DFT results

Q: What does hybrid DFT (HSE06) give for the TiCoGe2(100) surface (P4/nmm) (7.4 Å slab) (remark: doubtful: it includes the strain energy of another functional's geometry)?
A: The surface energy σ is 1.82 J m⁻².

Q: What does DFT (r2SCAN) give for the Ca2PtAu(010) surface (Amm2) (5.8 Å slab)?
A: The surface energy σ is 0.99 J m⁻².

Task: estimate the DFT (r2SCAN) result for the FrK2CrO4(100) surface (I-42m) (9.6 Å slab).
Answer: surface energy σ 0.39 J m⁻²

Task: estimate the hybrid DFT (HSE06) result for the Hf4C2AsTe(11-20) surface (P-6m2) (6.9 Å slab) (remark: doubtful: it includes the strain energy of another functional's geometry).
Answer: surface energy σ 2.01 J m⁻²

Q: What does r2SCAN+rVV10 give for the Hf2Mo2C3(110) surface (C2/m) (9.0 Å slab)?
A: The surface energy σ is 3.26 J m⁻².

Task: estimate the hybrid DFT (HSE06) result for the (0001) surface of Pt3Sn (P63/mmc) (4.6 Å film) (remark: doubtful: it includes the strain energy of another functional's geometry).
Answer: surface energy σ 1.29 J m⁻²

Q: What does GAM give for the Sr2CN2F2(11-20) surface (P-3m1) (6.0 Å slab) (remark: doubtful: it includes the strain energy of another functional's geometry)?
A: The surface energy σ is 0.59 J m⁻².

Task: estimate the SevenNet-l3i5 (machine-learned potential) result for the HfZrC(11-20) surface (P3m1) (4.9 Å slab).
Answer: surface energy σ 1.94 J m⁻²

Task: estimate the hybrid DFT (HSE06) result for the MgCd2HgTe4(11-20) surface (P3m1) (6.9 Å slab).
Answer: surface energy σ 0.22 J m⁻²

Task: estimate the MACE-MPA-0 (machine-learned potential) result for the (010) surface of AgIn2Te3I (Cm) (11.1 Å film).
Answer: surface energy σ 0.25 J m⁻²

Q: What does DFT-PBEsol give for the CaMg2PBi(11-20) surface (P3m1) (4.5 Å slab)?
A: The surface energy σ is 0.61 J m⁻².

Task: estimate the DFT-PBEsol result for the (110) surface of MgAg2Cu (Fm-3m) (11.1 Å film).
Answer: surface energy σ 1.12 J m⁻²

Task: estimate the DFT (r2SCAN) result for the tetragonal YOCl(100) surface (P4/nmm) (9.7 Å slab).
Answer: surface energy σ 0.88 J m⁻²

Q: What does DFT-PBEsol give for the IrPtSi(110) surface (F-43m) (6.0 Å slab)?
A: The surface energy σ is 2.35 J m⁻².

Task: estimate the optB86b-vdW result for the AuGaS2(11-20) surface (R-3m) (7.2 Å slab) (remark: doubtful: it includes the strain energy of another functional's geometry).
Answer: surface energy σ 0.40 J m⁻²

Q: What does hybrid DFT (HSE06) give for the Pb2CdS3(001) surface (Immm) (18.2 Å slab) (remark: doubtful: it includes the strain energy of another functional's geometry)?
A: The surface energy σ is 0.34 J m⁻².

Task: estimate the DFT-PBEsol result for the Hf3Cu4Si2(10-10) surface (P-62m) (21.6 Å slab).
Answer: surface energy σ 2.47 J m⁻²

Q: What does DFT-PBEsol give for the Fe2Ni(001) surface (Cmcm) (5.1 Å slab)?
A: The surface energy σ is 2.70 J m⁻².

Q: What does PET-OMat-S (machine-learned potential) give for the CuInS2(010) surface (Pna2_1) (11.6 Å slab)?
A: The surface energy σ is 0.37 J m⁻².

Task: estimate the r2SCAN+SOC result for the YAu2In(10-10) surface (P6_3/mmc) (12.2 Å slab) (remark: doubtful: it includes the strain energy of another functional's geometry).
Answer: surface energy σ 1.35 J m⁻²

Q: What does hybrid DFT (HSE06) give for the (100) surface of HfCuGe2 (P4/nmm) (3.8 Å film) (remark: doubtful: it includes the strain energy of another functional's geometry)?
A: The surface energy σ is 1.45 J m⁻².

Task: estimate the DFT-PBEsol result for the In2Al3P5(11-20) surface (R3m) (8.0 Å slab).
Answer: surface energy σ 0.79 J m⁻²

Task: estimate the DFT (r2SCAN) result for the (110) surface of MgGa5 (C2/m) (11.0 Å film) (remark: doubtful: it includes the strain energy of another functional's geometry).
Answer: surface energy σ 0.56 J m⁻²

Task: estimate the hybrid DFT (HSE06) result for the (110) surface of Y2NiZn (P4/mmm) (4.8 Å film) (remark: doubtful: it includes the strain energy of another functional's geometry).
Answer: surface energy σ 1.08 J m⁻²